{"formula": "pyrochlore Lu₂Ge₂O₇", "xc": "r²SCAN", "remark": "without LO-TO splitting", "highest-frequency Γ mode without LO–TO splitting [cm⁻¹]": 774}